At the transition-state theory on RPBE//r²SCAN+rVV10 level, the reaction N-H* + GeF4 → N-GeF3* + HF (first ligand exchange) on β-Si3N4(0001) with 6.0 NH2 and 6.0 NH per nm² (1.50 nm² cell) (remark: r2SCAN+rVV10 missed its lab check on barriers) shows a log10 of the rate of crossing the barrier in s⁻¹ (from the gas at 1 Torr, per free site, 300 °C) of -1.8, a log10 of the rate of crossing the barrier in s⁻¹ (from the gas at 1 Torr, per free site, 400 °C) of -1.3, a log10 of the rate constant of crossing the barrier in s⁻¹ (from the adsorbed state, 100 °C) of 3.5, a log10 of the rate constant of crossing the barrier in s⁻¹ (from the adsorbed state, 200 °C) of 5.5, a log10 of the rate constant of crossing the barrier in s⁻¹ (from the adsorbed state, 300 °C) of 6.9 and a log10 of the rate constant of crossing the barrier in s⁻¹ (from the adsorbed state, 400 °C) of 7.8.

According to transition-state theory on ωB97M-V//r²SCAN+rVV10, the etch step *HfF + HF(g) → *HfF-F + H (on 1 O), where F is shared with Hf (HF splitting its H-F bond; once the site has reacted with 1 HF) on clean amorphous HfO2 surface (in-plane supercell area: 1.19 nm2) (remark: not checked against measurements; one patch of a glass that a learned potential made) has a log10 of the rate of crossing the barrier in s⁻¹ (from the gas at 1 Torr, per free site, 250 °C) of 4.1, a log10 of the rate of crossing the barrier in s⁻¹ (from the gas at 1 Torr, per free site, 600 °C) of 3.5, a log10 of the rate constant of crossing the barrier in s⁻¹ (from the adsorbed state, 25 °C) of 6.0, a log10 of the rate constant of crossing the barrier in s⁻¹ (from the adsorbed state, 250 °C) of 8.6 and a log10 of the rate constant of crossing the barrier in s⁻¹ (from the adsorbed state, 600 °C) of 9.9.

At the transition-state theory on RPBE//r²SCAN+rVV10 level, the reaction Zr-O-H* + InMe3 → Zr-O-InMe2* + CH4 (next cycle's ligand exchange; following O-H* + ZrCl4 → O-ZrCl3* + HCl and then O-ZrCl3* + H2O → O-ZrCl2(OH)* + HCl and then O-ZrCl2(OH)* + H2O → O-ZrCl(OH)2* + HCl and then O-ZrCl(OH)2* + H2O → O-Zr(OH)3* + HCl; the grafted Zr is bonded to one O and one OH of the surface) on α-cristobalite SiO2(101) with a single-silanol density of 4.9 nm⁻² (computational cell spanning 1.63 nm^2) (remark: r2SCAN+rVV10 missed its lab check on barriers) shows a log10 of the rate of crossing the barrier in s⁻¹ (from the gas at 1 Torr, per free site, 100 °C) of -11.7, a log10 of the rate of crossing the barrier in s⁻¹ (from the gas at 1 Torr, per free site, 200 °C) of -9.4, a log10 of the rate of crossing the barrier in s⁻¹ (from the gas at 1 Torr, per free site, 300 °C) of -7.9 and a log10 of the rate of crossing the barrier in s⁻¹ (from the gas at 1 Torr, per free site, 400 °C) of -6.8.

According to transition-state theory on ωB97M-V//r²SCAN+rVV10, the reaction PH3(g) + Cl* → PH2* + HCl(g) (exchange with a surface group; the two bonds swap partners) at a surface Ge atom on chlorine-terminated Ge(110) surface (1.36 nm² simulation cell) (remark: not checked against measurements; includes the strain of a crowded layer) has a log10 of the rate of crossing the barrier in s⁻¹ (from the gas at 1 Torr, per free site, 300 °C) of -16.6, a log10 of the rate of crossing the barrier in s⁻¹ (from the gas at 1 Torr, per free site, 400 °C) of -13.9, a log10 of the rate of crossing the barrier in s⁻¹ (from the gas at 1 Torr, per free site, 500 °C) of -11.8, a log10 of the rate constant of crossing the barrier in s⁻¹ (from the adsorbed state, 300 °C) of -9.7 and a log10 of the rate constant of crossing the barrier in s⁻¹ (from the adsorbed state, 400 °C) of -6.9.

According to transition-state theory on r²SCAN+rVV10, the reaction Ge2H6(g) → Ge2H5* + H* (dissociative adsorption) at the two atoms of the upper terrace's last dimer (bare Si and bare Si) on otherwise H-passivated Si(001)-2×1 surface with rebonded SB steps (4.73 nm² simulation cell) (remark: this method missed its lab check on barriers) has a log10 of the rate of crossing the barrier in s⁻¹ (from the gas at 1 Torr, per free site, 400 °C) of 2.3, a log10 of the rate of crossing the barrier in s⁻¹ (from the gas at 1 Torr, per free site, 600 °C) of 2.1, a log10 of the rate of crossing the barrier in s⁻¹ (from the gas at 1 Torr, per free site, 800 °C) of 2.0, a log10 of the rate of crossing the barrier in s⁻¹ (from the gas at 1 Torr, per free site, 1000 °C) of 2.0, a log10 of the rate constant of crossing the barrier in s⁻¹ (from the adsorbed state, 400 °C) of 11.1 and a log10 of the rate constant of crossing the barrier in s⁻¹ (from the adsorbed state, 600 °C) of 11.3.

According to transition-state theory on ωB97M-V//r²SCAN+rVV10 with a CCSD(T) cluster correction, the etch step (*GeH)(*Si)2Si(OH) + HCl(g) → (*GeH)(*Si)SiCl(OH) + *SiH (HCl breaking the Si-Si back bond) on Si0.5Ge0.5(100), OH-terminated Si and H-terminated Ge in each dimer, on alternate sides of the row (site Si initially bonded to O (1.66 Å), Si (2.35 Å), Si (2.37 Å) and Ge (2.47 Å), 1.22 nm² cell) (remark: r2SCAN+rVV10 missed its lab check on barriers; a lower path may exist; one random arrangement of the alloy) has a log10 of the rate of crossing the barrier in s⁻¹ (from the gas at 1 Torr, per free site, 25 °C) of -19.0, a log10 of the rate of crossing the barrier in s⁻¹ (from the gas at 1 Torr, per free site, 250 °C) of -9.7, a log10 of the rate of crossing the barrier in s⁻¹ (from the gas at 1 Torr, per free site, 600 °C) of -4.6, a log10 of the rate constant of crossing the barrier in s⁻¹ (from the adsorbed state, 25 °C) of -15.5, a log10 of the rate constant of crossing the barrier in s⁻¹ (from the adsorbed state, 250 °C) of -3.5 and a log10 of the rate constant of crossing the barrier in s⁻¹ (from the adsorbed state, 600 °C) of 2.9.

At the transition-state theory on HSE06-D3(BJ)//r²SCAN+rVV10 with a CCSD(T) cluster correction level, the reaction SiH3(g) + H* → SiH4(g) (abstraction by a radical) at a surface C atom on H/diamond(111) (0.88 nm² simulation cell) (remark: r2SCAN+rVV10 missed its lab check on barriers) shows a log10 of the rate of crossing the barrier in s⁻¹ (from the gas at 1 Torr, per free site, 700 °C) of 1.5, a log10 of the rate of crossing the barrier in s⁻¹ (from the gas at 1 Torr, per free site, 900 °C) of 2.1 and a log10 of the rate of crossing the barrier in s⁻¹ (from the gas at 1 Torr, per free site, 1100 °C) of 2.6.

At the transition-state theory on HSE06-D3(BJ)//r²SCAN+rVV10 level, the ligand transfer F* + SiCl4 → Cl* + SiFCl3, which hands Cl to a top Zr atom (originally bonded to 5 F and 3 O; already with 1 Cl in place of as many F) on fluorinated m-ZrO2(-111), F areal density 18.0 × 10¹⁴ cm⁻² (in-plane supercell area: 1.33 nm2) (remark: r2SCAN+rVV10 missed its lab check on barriers; a higher saddle may lie on the way; the products lie above the transition state; the starting surface has a lower form; the surface is metastable, as it has a lower form) shows a log10 of the rate of crossing the barrier in s⁻¹ (from the gas at 1 Torr, per free site, 150 °C) of -7.6, a log10 of the rate of crossing the barrier in s⁻¹ (from the gas at 1 Torr, per free site, 250 °C) of -6.1, a log10 of the rate of crossing the barrier in s⁻¹ (from the gas at 1 Torr, per free site, 350 °C) of -5.0, a log10 of the rate constant of crossing the barrier in s⁻¹ (from the adsorbed state, 150 °C) of -3.1, a log10 of the rate constant of crossing the barrier in s⁻¹ (from the adsorbed state, 250 °C) of -0.5 and a log10 of the rate constant of crossing the barrier in s⁻¹ (from the adsorbed state, 350 °C) of 1.4.